First-principles data

formula  space group  functional  remark  energy of mixing from SnCo3Ge2 and SiCo3Ge2 in the P6/mmm structure [meV/atom]
hexagonal SnSiCo<sub>6</sub>Ge<sub>4</sub>  P6/mmm, hexagonal  LDA  doubtful: it includes the strain energy of another functional's geometry  21.47